hexafluorobutadiene adsorbed on fluorinated wurtzite ZnO(10-10), with 11.9 F per nm², coverage 0.75 per nm², intact by r2SCAN+rVV10 (remark: not checked against measurements; the surface is metastable, as it has a lower form; a bond of the surface opens) => adsorption energy E_ads (negative = exothermic) -0.97 eV
bond cleavage in isolated SiH₂(SH)⁻ giving SiH₂ + SH⁻ by ωB97M-V//ωB97X-D3(BJ) (remark: not checked against measurements) => D(0 K) 2.27 eV
HfCl₄ adsorbed on a bare InP(110) slab, coverage 0.68 per nm², intact by r2SCAN+rVV10 => d_min(Cl_ads-In_surf) 2.69 Å, d_min(Hf_ads-P_surf) 2.52 Å, largest Δr(Hf–Cl) upon adsorption 0.196 Å
Mo(110) with a (2×1) array of threefold-coordinated O adatoms at a coverage of 0.5 ML, reaction SiMe3(NMe2) → C5H14NSi* + H* (by C-H scission, on the surface's metal atoms; SiMe3(NMe2) = (dimethylamino)trimethylsilane), 1.12 nm² cell, gas at 10 Pa by transition-state theory on r2SCAN+rVV10 (remark: this method missed its lab check on sticking probabilities; assumes that the H is carried off) => log10 of the net rate per site in s⁻¹ at 150 °C, for this reaction in the absence of competing ones 4.3, log10 of the net rate per site in s⁻¹ at 250 °C, for this reaction in the absence of competing ones 4.0, log10 of the net rate per site in s⁻¹ at 350 °C, for this reaction in the absence of competing ones 3.4, log10 of the net rate per site in s⁻¹ at 450 °C, for this reaction in the absence of competing ones 3.0